Ti₆CrCo₅ (Cmmm) | GGA-PBEsol | lowest optical-branch frequency at the BZ center (negative for an imaginary mode) 142.3 cm-1